Computed values

HSE06 run on CaAu2SnSe4 (space group I222, No. 23) finished: computed Eg (monolayer) = 3.16 eV